Computed values

hexagonal La2O3(0001) surface with a hydroxyl density of 10.0 OH/nm², reaction [C6H6N]* + HfCl4 → Cl* + [C6H6N]HfCl3 at a full inhibitor layer of aniline (bound by aniline + OH* → C6H6N* + H2O; 3.3 per nm²), 1.20 nm² cell, gas at 10 Pa by transition-state theory on HSE06-D3(BJ)//r2SCAN+rVV10 (remark: not checked against measurements; from a constrained structure, not a true saddle; the constraint may raise the top; the products lie above the transition state; the slab has a lower form; the surface has many forms, and lower ones may exist; with estimated vibrations) → activation energy for reaction out of the adsorbed state from the Arrhenius equation at 250 °C 0.28 eV, log10 of the surface reaction rate constant relative to the adsorbed state, k in s⁻¹, T = 250 °C 10.4, lg of the reactive collision probability at the surface at 250 °C -1.3
bare TiN(100), reaction Ir(acac)3 → IrC5H7O2* + C5H7O2* + C5H7O2* (in which further bonds part too; Ir(acac)3 = tris(acetylacetonato)iridium), 1.78 nm² cell, gas at 10 Pa by transition-state theory on rev-vdW-DF2//r2SCAN+rVV10 (remark: this method missed its lab check on sticking probabilities; a structure isn't fully relaxed; the adsorbed molecule has a nearly broken bond) → activation energy for reaction out of the adsorbed state from the Arrhenius equation at 250 °C 0.15 eV, log10 of the surface reaction rate constant relative to the adsorbed state, k in s⁻¹, T = 250 °C 12.6
bare CoSi2(111), ending in a Si-Co-Si trilayer, reaction [C6H6N]* + MoCl5 → Cl* + [C6H6N]MoCl4 at a full inhibitor layer of aniline (bound by aniline → C6H6N* + H*; 3.6 per nm²), less one molecule per cell,, 1.10 nm² cell, gas at 10 Pa by transition-state theory on rev-vdW-DF2//r2SCAN+rVV10 (remark: not checked against measurements; from a constrained structure, not a true saddle; with estimated vibrations) → activation energy for reaction out of the adsorbed state from the Arrhenius equation at 400 °C 0.28 eV, log10 of the surface reaction rate constant relative to the adsorbed state, k in s⁻¹, T = 400 °C 11.1, lg of the reactive collision probability at the surface at 400 °C 0.0
OH-terminated amorphous SiO2 (4.1 OH nm⁻²), reaction [C6H5O]* + Ru(tmm)(CO)3 → [C6H5O]Ru(tmm)(CO)2* + CO (Ru(tmm)(CO)3 = tricarbonyl(trimethylenemethane)ruthenium) at a full inhibitor layer of phenol (bound by phenol + OH* → C6H5O* + H2O; 4.1 per nm²), 1.45 nm² cell, gas at 10 Pa by transition-state theory on r2SCAN+rVV10 (remark: not checked against measurements; from a constrained structure, not a true saddle; one patch of a glass that a learned potential made; the slab has a lower form; with estimated vibrations) → activation energy for reaction out of the adsorbed state from the Arrhenius equation at 250 °C 4.50 eV, log10 of the prefactor of the reaction from the adsorbed state in s⁻¹ at 250 °C 11.9, log10 of the surface reaction rate constant relative to the adsorbed state, k in s⁻¹, T = 250 °C -31.5, lg of the reactive collision probability at the surface at 250 °C -44.8
amorphous HfO2 with 6.7 OH per nm², reaction O-H* + InCp → O-In* + CpH (InCp = (cyclopentadienyl)indium) at a full inhibitor layer of (dimethylamino)trimethylsilane (bound by SiMe3(NMe2) + H* → SiC3H9* + C2H7N; 2.5 per nm²), less one molecule per cell,, 1.19 nm² cell, gas at 10 Pa by transition-state theory on r2SCAN+rVV10 (remark: not checked against measurements; one patch of a glass that a learned potential made; with estimated vibrations) → activation energy for reaction out of the adsorbed state from the Arrhenius equation at 250 °C 0.64 eV, log10 of the prefactor of the reaction from the adsorbed state in s⁻¹ at 250 °C 12.7, log10 of the surface reaction rate constant relative to the adsorbed state, k in s⁻¹, T = 250 °C 6.5, decadic logarithm of the reverse reaction rate constant, k in s⁻¹, at 250 °C 8.1, Arrhenius activation energy for desorption of the gaseous product at 250 °C 0.39 eV, base-10 logarithm of the Arrhenius A factor for release of the gaseous product from the surface, in s⁻¹, at 250 °C 16.0
amorphous TiO2 with 4.1 OH per nm², carrying the product of O-H* + Ru(cymene)(chd) → O-Ru(cymene)(chd·H)*, reaction Ru(cymene)(chd·H)* + H2 → RuH(cymene)* + chd·H2, 1.46 nm² cell, gas at 10 Pa by transition-state theory on optB88-vdW//r2SCAN+rVV10 (remark: not checked against measurements; a lower path may exist; an approximate top, which may be no true saddle; one patch of a glass that a learned potential made) → activation energy for reaction out of the adsorbed state from the Arrhenius equation at 250 °C 1.12 eV, log10 of the surface reaction rate constant relative to the adsorbed state, k in s⁻¹, T = 250 °C -0.3, decadic logarithm of the reverse reaction rate constant, k in s⁻¹, at 250 °C 5.5, lg of the reactive collision probability at the surface at 250 °C -13.1
clean Mo(110), reaction MoCl5 → MoCl5* (between the inhibitors) at a full inhibitor layer of hexanethiol (bound by HexSH → C6H13S* + ½ H2; 5.9 per nm²), less one molecule per cell,, 1.54 nm² cell, gas at 10 Pa by transition-state theory on rev-vdW-DF2//r2SCAN+rVV10 (remark: not checked against measurements; from a constrained structure, not a true saddle; the adsorbed precursor is ionized, so this holds only at about one per cell; the inhibitors move aside, over an unknown barrier; the reference layer relaxed to a lower form; the top may be a constrained point on the way into the layer; with estimated vibrations) → activation energy for reaction out of the adsorbed state from the Arrhenius equation at 400 °C 0.80 eV, log10 of the surface reaction rate constant relative to the adsorbed state, k in s⁻¹, T = 400 °C 6.2
amorphous MoO3 with 4.1 OH per nm² (a model of molybdenum's native oxide), reaction C2H3O2* + H2O → AcOH + OH* at a full inhibitor layer of acetic acid (bound by AcOH + OH* → C2H3O2* + H2O; 4.1 per nm²), 1.46 nm² cell, gas at 10 Pa by transition-state theory on r2SCAN+rVV10 (remark: this method missed its lab check on layers' densities and losses; an upper limit; from a constrained structure, not a true saddle; one patch of a glass that a learned potential made; with estimated vibrations) → activation energy for reaction out of the adsorbed state from the Arrhenius equation at 250 °C 0.58 eV, log10 of the prefactor of the reaction from the adsorbed state in s⁻¹ at 250 °C 13.8, log10 of the surface reaction rate constant relative to the adsorbed state, k in s⁻¹, T = 250 °C 8.2, lg of the reactive collision probability at the surface at 250 °C -3.5
disordered RuO2 layer on Ru(0001), with 3.8 OH per nm² (a model of ruthenium's native oxide), reaction [C4H9S]* + Ru(EtCp)2 → EtCp* + [C4H9S]Ru(EtCp) (Ru(EtCp)2 = bis(ethylcyclopentadienyl)ruthenium) at a full inhibitor layer of butanethiol (bound by BuSH + OH* → C4H9S* + H2O; 3.8 per nm²), less one molecule per cell,, 1.57 nm² cell, gas at 10 Pa by transition-state theory on rev-vdW-DF2//r2SCAN+rVV10 (remark: not checked against measurements; from a constrained structure, not a true saddle; its electronic state is in doubt; one patch of a glass that a learned potential made; the reference layer relaxed to a lower form; with estimated vibrations) → activation energy for reaction out of the adsorbed state from the Arrhenius equation at 250 °C 2.86 eV, log10 of the surface reaction rate constant relative to the adsorbed state, k in s⁻¹, T = 250 °C -14.0, lg of the reactive collision probability at the surface at 250 °C -29.8
clean Cu(111), reaction Ru(C6H6)(chd) → C12H13Ru* + H* (by C-H scission; Ru(C6H6)(chd) = (benzene)(1,3-cyclohexadiene)ruthenium) at a full inhibitor layer of butanethiol (bound by BuSH → C4H9S* + ½ H2; 6.1 per nm²), 1.48 nm² cell, gas at 10 Pa by transition-state theory on optB88-vdW//r2SCAN+rVV10 (remark: not checked against measurements; a surface atom is drawn up, over an unknown barrier; from a constrained structure, not a true saddle; with estimated vibrations) → activation energy for reaction out of the adsorbed state from the Arrhenius equation at 250 °C 4.21 eV, log10 of the surface reaction rate constant relative to the adsorbed state, k in s⁻¹, T = 250 °C -27.1, lg of the reactive collision probability at the surface at 250 °C -40.9
clean Co(0001), reaction CoCp(CO)2 → Co(C5H5)(CO)* + CO* (CoCp(CO)2 = dicarbonyl(cyclopentadienyl)cobalt) at a full inhibitor layer of aniline (bound by aniline → C6H6N* + ½ H2; 2.0 per nm²), less one molecule per cell,, 1.47 nm² cell, gas at 10 Pa by transition-state theory on rev-vdW-DF2//r2SCAN+rVV10 (remark: not checked against measurements; from a constrained structure, not a true saddle; with estimated vibrations) → activation energy for reaction out of the adsorbed state from the Arrhenius equation at 250 °C 0.12 eV, log10 of the surface reaction rate constant relative to the adsorbed state, k in s⁻¹, T = 250 °C 12.0, decadic logarithm of the reverse reaction rate constant, k in s⁻¹, at 250 °C 6.0, lg of the reactive collision probability at the surface at 250 °C 0.0
AlN(0001), with NH2 on three in four of the top Al atoms and NH3 on the rest, carrying the product of Ru(PhEt)(Et-chd) → Ru(PhEt)* + Et-chd, reaction Ru(PhEt)* + H2 → Ru(H2)* + PhEt (with the co-reactant's H-H bond parted), 1.00 nm² cell, gas at 10 Pa by transition-state theory on rev-vdW-DF2//r2SCAN+rVV10 (remark: not checked against measurements; a higher saddle may lie on the way; a lower path may exist; includes a rearrangement of the surface; the polar slab has an unscreened field; the precursor's own reaction is doubtful) → activation energy for reaction out of the adsorbed state from the Arrhenius equation at 250 °C 0.94 eV, log10 of the surface reaction rate constant relative to the adsorbed state, k in s⁻¹, T = 250 °C 2.5
clean W(110), reaction Mo(cht)(CO)3 → C10H7MoO3* + H* (by C-H scission; Mo(cht)(CO)3 = tricarbonyl(cycloheptatriene)molybdenum) at a full inhibitor layer of butanethiol (bound by BuSH → C4H9S* + ½ H2; 6.1 per nm²), 1.48 nm² cell, gas at 10 Pa by transition-state theory on optB88-vdW//r2SCAN+rVV10 (remark: not checked against measurements; from a constrained structure, not a true saddle; its electronic state is in doubt; the inhibitors move aside, over an unknown barrier; with estimated vibrations) → activation energy for reaction out of the adsorbed state from the Arrhenius equation at 250 °C 7.50 eV, log10 of the surface reaction rate constant relative to the adsorbed state, k in s⁻¹, T = 250 °C -62.9
clean Ru(0001), reaction Ru(EtCp)2 → C14H17Ru* + H* (by C-H scission; Ru(EtCp)2 = bis(ethylcyclopentadienyl)ruthenium) at a full inhibitor layer of 1,3-diisopropylimidazol-2-ylidene (bound by IiPr → C9H15N2* + ½ H2; 1.9 per nm²), less one molecule per cell,, 1.57 nm² cell, gas at 10 Pa by transition-state theory on rev-vdW-DF2//r2SCAN+rVV10 (remark: not checked against measurements; with estimated vibrations) → activation energy for reaction out of the adsorbed state from the Arrhenius equation at 250 °C 0.05 eV, log10 of the surface reaction rate constant relative to the adsorbed state, k in s⁻¹, T = 250 °C 12.6, decadic logarithm of the reverse reaction rate constant, k in s⁻¹, at 250 °C 5.0, lg of the reactive collision probability at the surface at 250 °C 0.0
GaN(0001) slab in which three of every four top gallium atoms carry OH and the fourth carries H2O, reaction O-H* + MoF6 → O-MoF5* + HF, 1.05 nm² cell, gas at 10 Pa by transition-state theory on r2SCAN+rVV10 (remark: this method missed its lab check on sticking probabilities; a higher saddle may lie on the way; includes a surface proton's move; the polar slab has an unscreened field; the slab has a lower form) → activation energy for reaction out of the adsorbed state from the Arrhenius equation at 250 °C 0.60 eV, log10 of the prefactor of the reaction from the adsorbed state in s⁻¹ at 250 °C 13.8, log10 of the surface reaction rate constant relative to the adsorbed state, k in s⁻¹, T = 250 °C 8.0
amorphous Si3N4 with 4.3 NH2 and 4.3 NH per nm², reaction [C8H17O3P]H* + HfCl4 → [C8H17O3P]HfCl3* + HCl at a full inhibitor layer of octylphosphonic acid (bound by OctPO3H2 + NH2* → PC8H18O3* + NH3; 4.3 per nm²), less one molecule per cell,, 1.16 nm² cell, gas at 10 Pa by transition-state theory on r2SCAN+rVV10 (remark: not checked against measurements; from a constrained structure, not a true saddle; its edge-sharing tetrahedra may be unusually reactive; one patch of a glass that a learned potential made; the reference layer relaxed to a lower form; the slab has a lower form; the top may be a constrained point on the way into the layer; with estimated vibrations) → activation energy for reaction out of the adsorbed state from the Arrhenius equation at 250 °C 0.23 eV, log10 of the prefactor of the reaction from the adsorbed state in s⁻¹ at 250 °C 12.1, log10 of the surface reaction rate constant relative to the adsorbed state, k in s⁻¹, T = 250 °C 9.8, lg of the reactive collision probability at the surface at 250 °C -4.2
amorphous WO3 with 4.1 OH/nm² (model of the native oxide on W), reaction O-H* + Ru(chd)(CO)3 → O-Ru(CO)3(chd·H)* (Ru(chd)(CO)3 = tricarbonyl(1,3-cyclohexadiene)ruthenium), 1.46 nm² cell, gas at 10 Pa by transition-state theory on rev-vdW-DF2//r2SCAN+rVV10 (remark: this method missed its lab check on sticking probabilities; a higher saddle may lie on the way; one patch of a glass that a learned potential made) → activation energy for reaction out of the adsorbed state from the Arrhenius equation at 250 °C 0.73 eV, log10 of the surface reaction rate constant relative to the adsorbed state, k in s⁻¹, T = 250 °C 4.8, decadic logarithm of the reverse reaction rate constant, k in s⁻¹, at 250 °C 5.8, lg(r_f / s⁻¹) per site, reverse reaction excluded, T = 250 °C -3.9
amorphous InGaZnO4 with 6.9 OH per nm², reaction O-H* + Ru(tmm)(CO)3 → O-Ru(CO)3(tmm·H)* (Ru(tmm)(CO)3 = tricarbonyl(trimethylenemethane)ruthenium) at a full inhibitor layer of aniline (bound by aniline + OH* → C6H6N* + H2O; 4.3 per nm²), 1.16 nm² cell, gas at 10 Pa by transition-state theory on rev-vdW-DF2//r2SCAN+rVV10 (remark: not checked against measurements; from a constrained structure, not a true saddle; one patch of a glass that a learned potential made; the slab has a lower form; with estimated vibrations) → activation energy for reaction out of the adsorbed state from the Arrhenius equation at 250 °C 3.64 eV, log10 of the surface reaction rate constant relative to the adsorbed state, k in s⁻¹, T = 250 °C -22.2, lg of the reactive collision probability at the surface at 250 °C -36.5
OH-terminated amorphous Al2O3 (7.2 OH nm⁻²), reaction O-H* + Ru(acac)2(CO)2 → O-Ru(acac)(CO)2* + Hacac (Ru(acac)2(CO)2 = bis(acetylacetonato)dicarbonylruthenium), 2.22 nm² cell, gas at 10 Pa by transition-state theory on rev-vdW-DF2//r2SCAN+rVV10 (remark: this method missed its lab check on sticking probabilities; one patch of a glass that a learned potential made; the slab has a lower form) → activation energy for reaction out of the adsorbed state from the Arrhenius equation at 250 °C 1.70 eV, log10 of the surface reaction rate constant relative to the adsorbed state, k in s⁻¹, T = 250 °C -2.3, decadic logarithm of the reverse reaction rate constant, k in s⁻¹, at 250 °C 6.0, lg of the reactive collision probability at the surface at 250 °C -11.8
wurtzite CoO(0001) with 5.7 bridging OH per nm² (a model of cobalt's native oxide), reaction Mo(PhEt)2 → Mo(PhEt)* + PhEt (Mo(PhEt)2 = bis(ethylbenzene)molybdenum), 1.40 nm² cell, gas at 10 Pa by transition-state theory on optB88-vdW//r2SCAN+rVV10 (remark: r2SCAN+rVV10 missed its lab check on sticking probabilities; a lower path may exist; this method nearly closes the oxide's gap) → activation energy for reaction out of the adsorbed state from the Arrhenius equation at 250 °C 0.73 eV, log10 of the surface reaction rate constant relative to the adsorbed state, k in s⁻¹, T = 250 °C 6.2, decadic logarithm of the reverse reaction rate constant, k in s⁻¹, at 250 °C -2.8, lg of the reactive collision probability at the surface at 250 °C -1.4
bare Ir(111), reaction MoO2Cl2 → MoO2Cl* + Cl* at a full inhibitor layer of (dimethylamino)trimethylsilane (bound by SiMe3(NMe2) → SiC5H14N* + ½ H2; 1.9 per nm²), less one molecule per cell,, 1.59 nm² cell, gas at 10 Pa by transition-state theory on optB88-vdW//r2SCAN+rVV10 (remark: not checked against measurements; with estimated vibrations) → activation energy for reaction out of the adsorbed state from the Arrhenius equation at 400 °C 0.05 eV, log10 of the surface reaction rate constant relative to the adsorbed state, k in s⁻¹, T = 400 °C 12.9, decadic logarithm of the reverse reaction rate constant, k in s⁻¹, at 400 °C 12.0, lg(r_f / s⁻¹) per site, reverse reaction excluded, T = 400 °C 4.2
Si0.5Ge0.5(100)-(2×1), with one Cl on each dimer atom, reaction Cl* + PH2(tBu) → PH(tBu)* + HCl (PH2(tBu) = (tert-butyl)phosphine), 1.22 nm² cell, gas at 10 Pa by transition-state theory on r2SCAN+rVV10 (remark: this method missed its lab check on sticking probabilities; a lower, reacted state exists; one random arrangement of the alloy) → activation energy for reaction out of the adsorbed state from the Arrhenius equation at 250 °C 0.73 eV, log10 of the prefactor of the reaction from the adsorbed state in s⁻¹ at 250 °C 13.4, log10 of the surface reaction rate constant relative to the adsorbed state, k in s⁻¹, T = 250 °C 6.4, decadic logarithm of the reverse reaction rate constant, k in s⁻¹, at 250 °C 12.8, lg of the reactive collision probability at the surface at 250 °C -9.2
Cu2O(100) with 5.6 bridging OH per nm² (a model of copper's native oxide), reaction O-H* + HfCl4 → O-HfCl3* + HCl at a full inhibitor layer of 3-hexyne (bound by hexyne + H* → C6H11*; 2.8 per nm²), 1.43 nm² cell, gas at 10 Pa by transition-state theory on rev-vdW-DF2//r2SCAN+rVV10 (remark: not checked against measurements; a higher saddle may lie on the way; an unconfirmed saddle; the rate leaves out the wait in a deeper state, so may be far too fast; with estimated vibrations) → activation energy for reaction out of the adsorbed state from the Arrhenius equation at 250 °C 0.75 eV, log10 of the surface reaction rate constant relative to the adsorbed state, k in s⁻¹, T = 250 °C 5.9, lg of the reactive collision probability at the surface at 250 °C -4.1
OH-terminated wurtzite ZnO(0001) with a bridging hydroxyl density of 5.6 nm⁻², reaction MoO2Cl2 → MoO2Cl* + Cl* at a full inhibitor layer of (dimethylamino)trimethylsilane (bound by SiMe3(NMe2) + H* → SiC3H9* + C2H7N; 2.8 per nm²), less one molecule per cell,, 1.44 nm² cell, gas at 10 Pa by transition-state theory on HSE06-D3(BJ)//r2SCAN+rVV10 (remark: not checked against measurements; the polar slab has an unscreened field; with estimated vibrations) → activation energy for reaction out of the adsorbed state from the Arrhenius equation at 400 °C 0.50 eV, log10 of the surface reaction rate constant relative to the adsorbed state, k in s⁻¹, T = 400 °C 9.5, decadic logarithm of the reverse reaction rate constant, k in s⁻¹, at 400 °C 6.1, lg(r_f / s⁻¹) per site, reverse reaction excluded, T = 400 °C 4.2